Calculated properties

Within r²SCAN+rVV10, MeSO3H adsorbed on amorphous SiO2 with 4.1 Si-CH3 per nm² (non-dissociative adsorption, θ = 0.69 nm⁻²) (remark: one small patch, and a learned potential made the glass) is found to have a Q_Bader(adsorbate), net of -0.04 e and an adsorption-induced vacuum level shift of 0.48 eV. α-Ti in P63/mmc ((0001) top surface, current in that plane and perpendicular to [11-20], single crystal with fully diffuse surfaces) was studied in PBEsol + a Boltzmann size-effect model (remark: not checked against measurements; the lattice has imaginary phonons at 295 K in one or more functionals), where its resistivity of a 5 nm wide square wire at 295 K equals 74.0 micro-ohm cm, its resistivity of a 10 nm wide square wire at 295 K equals 60.8 micro-ohm cm and its resistivity of a 20 nm wide square wire at 295 K equals 54.6 micro-ohm cm. An O atom (bonded to 3 Ga; 3.21 Å from the defect) at interstitial H (charge -1; as a hydroxyl; nearest metals Ga at 2.6 Å, Ga at 2.6 Å, Ga at 2.7 Å, Ga at 2.8 Å and Ga at 2.8 Å) in amorphous In-Ga oxide (In:Ga = 1:5) was studied in LAK on r²SCAN geometries (remark: such values missed their lab check; a learned potential made the glass; metals trap two of the electrons, and in HSE06 such forms are almost never as stable as charge +1; includes a lasting rearrangement of the glass), where its C_Q(¹⁷O) equals 4.54 MHz. the Ne–Lu pair (neutral atoms, isolated) (lowest electronic state found, interaction energy divided by the bare nuclear Coulomb repulsion) was studied in scalar-relativistic r²SCAN (remark: not checked against measurements), where its screening function φ(3.25 Å) equals 1.12e-05. Within PBE0-D3(BJ)/SMD//B3LYP-D4, the aqueous cleavage of the Si-O bond of Si(OH)3-OH by water (helped by H3PO4) (3 further explicit waters, etchant at 1 mol/L, associative path) (remark: this method missed its lab check; the change with temperature is unreliable) is found to have a log10 of the pseudo-first-order Eyring rate constant per bond in s⁻¹ at 80 °C and 1 mol/L etchant of -0.1 and a log10 of the pseudo-first-order Eyring rate constant per bond in s⁻¹ at 160 °C and 1 mol/L etchant of 0.3. the gas-phase proton-transfer reaction ZrCl4 + CH3OH → Zr(CH3O)Cl3 + HCl was studied in ωB97X-D3(BJ), where its activation entropy ΔS‡ at 298 K and 1 bar for the singlet pathway from isolated reactants equals -149.7 J/(mol K) and its ZPVE term in the enthalpy barrier for the singlet channel with respect to infinitely separated reactants equals -9.1 kJ/mol. Within r²SCAN-D4/SMD//B3LYP-D4 with no outer waters and a literature proton hydration energy, the aqueous half-reaction [Ce(HO2)2(H2O)5]²⁺ + e⁻ ⇌ [Ce(HO2)2(H2O)5]⁺ (ligand, in any protonation state: peroxide) (remark: the same calculation in ωB97M-V/SMD missed its lab check; the method's mean absolute error on like measurements is 0.26 V; Ce's f orbital was held fixed, which can move it by several kJ/mol) is found to have an E⁰ vs. standard hydrogen electrode of 0.06 V. A Cl atom (in Cl3Hf; bonded to Hf, and to Si of the surface; one of 3 alike) of the adsorbed product of the step HfCl4 → HfCl3* + Cl* on adsorbate-free β-Si3N4(0001) (0.67 nm⁻² coverage) was studied in PBEsol ΔSCF on r²SCAN+rVV10 geometries (remark: its lab check passed, but had no case like this; the surface is metastable, as it has a lower form; the product may have lower forms), where its Cl 2p3/2 BE (vs. E_vac of the adsorbate-free surface, one-point calibration to experiment) equals 205.94 eV. A (201)-oriented surface of Hf1 Si1 in Pnma (outer planes as cut: Hf/Hf/HfSi/Si at depths of 0.0/0.1/0.7/1.4 Å, axes: 6.9 × 3.8 × 5.2 Å) was studied in r²SCAN+rVV10//rev-vdW-DF2 (remark: not checked against measurements), where its work function Φ equals 3.53 eV. Within r²SCAN, interstitial H near the interface of SiO2 on the polar faces of GaN (2.4 Å from interface 2 into the amorphous SiO2 layer, N-polar GaN(000-1) in contact with a-SiO2, +1 charge state bonded to 1 O, -1 charge state bonded to 1 Ga) (remark: one site in one model; shallow levels aren't counted) is found to have a stable charge state across the GaN band gap of 1 e. *CH2C(CH2)O + *O → *CH2C(CH)O + *OH on Ru(10-15) was studied in rev-vdW-DF2, where its C-H bond length in the transition state (breaking bond) equals 1.55 Å, its length of the forming H-O bond in the transition state equals 1.16 Å, its magnitude of the TS imaginary frequency with the slab atoms held fixed equals 1229 cm-1, its net charge on the adsorbate at the saddle point (Bader partitioning) equals -1.42 e and its zero-point energy correction to the forward activation energy equals -0.20 eV. Within DD-RSH-CAM, Cl_{i} in Al1 As1 is found to have a dNN(Cl–Al) at q = +1 of 2.17 Å. Within vdW-DF2, Ti(OiPr)4 adsorbed on bare Ir(111) (non-dissociative adsorption, θ = 0.63 nm⁻²) is found to have a shortest O-Ir bond length between adsorbate and surface of 2.43 Å. The Si_{Ga}-V_{O} complex in Ga1 In1 O4 Zn1 in P2/m (Ga and Zn ordered in rows, charge +1, on the O site with 2 Ga at 1.88 to 2.15 Å and 2 Zn at 1.97 Å, atom: Ga with 4 O at 1.93 to 2.49 Å, 1.6 Å from the defect) was studied in r²SCAN ΔSCF (remark: such values missed their lab check, which had only other elements), where its Ga 2p core-level shift (CLS) referenced to the ideal bulk crystal equals -0.01 eV, its initial-state component of the gallium 2p XPS chemical shift, referenced to the defect-free host equals 0.54 eV and its screening contribution to the Ga 2p binding-energy shift with respect to the pristine crystal equals -0.55 eV. Within r²SCAN+rVV10, polar orthorhombic (Pca21) ZrO2 (stress-free, uniform polarization reversal with the polar and spacer layers swapping roles) (remark: not checked against measurements; the band's highest image may be no saddle; another path to the same state is lower) is found to have a switching barrier Eb of 109.1 meV per formula unit. The band of the O-H stretch of OH bonded to Si (2 modes per cell) at the reacting site before the step O-H* + Hf(NEtMe)4 → O-Hf(NEtMe)3* + HNEtMe on OH/H-terminated Si(100)-(2×1) (one of each per dimer, all OH on the same side of the dimer row) (A_cell = 1.2 nm²) was studied in rev-vdW-DF2, where its avg. bond length (stretching bonds) equals 0.974 Å. Within r²SCAN-D4//ωB97X-D3(BJ), Fe–F bond scission on electron attachment to gas-phase FeF giving Fe⁻ and neutral F (remark: not checked against measurements; a ground state's spin is unsure) is found to have a thermochemical threshold at 0 K of 4.59 eV. Within HSE, an O-vacancy complex with 2 N in place of 2 neighboring O, near the interface between amorphous Al2O3 and the amorphous InGaZnO4 beneath it (a-Al2O3 side of interface 1, d = 0.6 Å) (remark: one site in one model; a lower structure may be missing; a nearby site is lower; a lower state of another sort isn't counted; the defect moves or rebonds away from this site; includes a wider rearrangement of the stack; not checked against measurements) is found to have a reaction energy of passivation referenced to N2 and O2 molecules (exothermic < 0), Fermi level at amorphous InGaZnO4 mid-gap of 8.48 eV. Within transition-state theory on rev-vdW-DF2//r²SCAN+rVV10, the reaction NH3 → NH2* + H* (dissociative adsorption) on bare Mo(110) (1.12 nm² cell) (remark: r2SCAN+rVV10 missed its lab check on barriers) is found to have a log₁₀ of the first-order rate constant for reaction from the adsorbed state, in s⁻¹, at 100 °C of 4.2, a log₁₀ of the first-order rate constant for reaction from the adsorbed state, in s⁻¹, at 200 °C of 5.8, a log₁₀ of the first-order rate constant for reaction from the adsorbed state, in s⁻¹, at 300 °C of 6.9 and a log₁₀ of the first-order rate constant for reaction from the adsorbed state, in s⁻¹, at 400 °C of 7.7. Within PBEsol + Boltzmann transport with a constant mean free path, Ba1 Os2 P2 in I4/mmm (r²SCAN geometry) (remark: not checked against measurements) is found to have an orbital MR (B ⊥ I, Bλ = 100 T nm, three-axis average) of 0.53 %, an orbital MR (B ⊥ I, Bλ = 1000 T nm, three-axis average) of 29 %, a longitudinal orbital magnetoresistance Δρ/ρ at Bℓ = 100 T nm, averaged over three axes of 0.17 % and a longitudinal orbital magnetoresistance Δρ/ρ at Bℓ = 1000 T nm, averaged over three axes of 5.2 %. Within r²SCAN, the 10 non-hydroxyl O atoms (those within 4 Å of the defect) at interstitial H (charge +1; as a hydroxyl; nearest metals Zn at 2.4 Å, Zn at 2.5 Å, In at 2.6 Å, Zn at 2.7 Å and Zn at 3.0 Å) in amorphous indium gallium zinc oxide with an atomic ratio of In:Ga:Zn = 1:3:2 (remark: not checked against measurements; a learned potential made the glass; without the cell's charged background, about 0.2 eV higher per unit of positive charge) is found to have a mean initial-state O 1s core-level shift (CLS) in binding energy vs. the same atoms without the defect of 0.06 eV. Within dielectric-dependent range-separated hybrid r²SCAN, Fe_Mo+V_S defect complex in free-standing 2H-MoS2 single layer (remark: such values missed their lab check) is found to have a (-/2-) CTL above the VBM of 2.76 eV, a (-/2-) CTL below the CBM of -0.01 eV and an ε(-1/-2) − E_vac of -3.90 eV. CH3C adlayer on the Pt(111) surface (lateral cell area: 1.29 nm²) was studied in rev-vdW-DF2, where its mean energy of formation per adsorbate from CH4(g) and H2(g) at 9.3 per nm² equals 1.74 eV, its mean energy of formation per adsorbate from CH4(g) and H2(g) at 10.1 per nm² equals 1.89 eV and its mean energy of formation per adsorbate from CH4(g) and H2(g) at 10.9 per nm² equals 2.04 eV. Within rev-vdW-DF2, the H-transfer step from adsorbed C2H2 to the Rh(211) surface, C2H2* → CHC* + H* (remark: this method missed its lab check) is found to have an activation energy from the adsorbed reactant of 0.21 eV and an Ea,app (from the gas-phase reactant) of -2.94 eV. The etch step *HfCl3 + *O + HF(g) + H2O(g) → *HfCl3-F + *O-H + H2O(g) (HF splitting its H-F bond over HfCl3 and O, with H2O as the proton's relay) on chlorinated m-HfO2(-111) with 2.3 terminal and 6.9 bridging Cl per nm² (A = 1.31 nm² per surface cell) was studied in r²SCAN+rVV10 (remark: not checked against measurements; a barrierless path may exist; a higher saddle may lie on the way; a lower path may exist; includes the strain of a crowded layer; the products lie above the transition state; the saddle covers only a later part of the step), where its forward activation energy, relative to the initial state (IS) equals 1.08 eV and its energy of the transition state relative to the isolated reactants equals 0.01 eV. Within B2GP-PLYP-D3(BJ)//ωB97X-D3(BJ), the gas-phase electron-impact dissociative ionization e + VCl3I → VCl2I⁺ + Cl + 2e (remark: not checked against measurements) is found to have a thermochemical threshold at 0 K of 11.90 eV. Within r²SCAN+rVV10, a gain peak (mostly the Si-H stretch of SiH bonded to Ge and two Si) in the infrared difference spectrum (after less before, reacting groups only, field normal to the surface, 20 cm-1 line width) of the step SiH4(g) → SiH3* + H* (at the two atoms of one dimer (bare Si and bare Si)) on clean Si0.75Ge0.25(001)-2×1 (A_cell = 2.4 nm²) (remark: the product may have lower forms) is found to have a harmonic frequency ω of 2156 cm-1. Zr_W in free-standing monolayer 2H-WSe2 was studied in dielectric-dependent range-separated hybrid r²SCAN (remark: such values missed their lab check), where its (+/0) CTL above the VBM equals 0.19 eV, its (+/0) CTL below the CBM equals 2.39 eV, its ε(+1/0) − E_vac equals -5.58 eV, its (0/-) CTL above the VBM equals 0.98 eV, its (0/-) CTL below the CBM equals 1.59 eV and its ε(0/-1) − E_vac equals -4.78 eV. Within PBEsol + Landauer transport, the bcc Mo(110) / D022 Al3V(112) junction (bottom layer named first, 11:3 surface-cell coincidence, residual strain ≤ 0.7%, close-packed rows at 18° to those of the preceding crystal) (remark: the same calculation in r2SCAN missed its lab check on sharp joins of pure metals; an idealized interface; sensitive to the cell, as the crystal has few channels; its magnetic state is unsure) is found to have a spin-up areal resistance of 18.0 fΩ m² and a spin-down specific resistance of 18.1 fΩ m². Within LAK, Heusler MgNi2In (remark: not checked against measurements) is found to have an AFS (sum of spin-up and spin-down) of 39.9 Å⁻², a Fermi velocity averaged over the Fermi surface of 6.45 ×10⁵ m/s and an electronic density of states at the Fermi energy, N(EF) of 0.589 states/(eV atom). H interstitial near the interface of noncrystalline SiO2 on noncrystalline InGaZnO4 (model 2) (z = 0.2 Å into a-InGaZnO4 (z = 0 at interface 1), nearest bonded atoms 1 O at q = +1, 1 In and 1 Zn at q = -1) was studied in HISS (remark: one site in one model; shallow levels aren't counted; includes a wider rearrangement of the stack), where its stable charge state q for any EF in the a-InGaZnO4 gap equals 1 e. the second transition state of F⁻ attack on the In2O3 model cluster In(OH)2(H2O)-OIn(OH)2(H2O) in aqueous solution (In–O cleavage pathway) (3 further explicit waters, etchant at 1 mol/L, a path on which the metal first binds the new group; at this point: In-O breaks) was studied in ωB97M-V/SMD//B3LYP-D4, where its In-O Wiberg bond order (bond to the leaving group) equals 0.09, its IAO-derived charge of the indium center equals 1.60 e and its partial charge on the leaving oxygen from intrinsic atomic orbital analysis equals -0.92 e.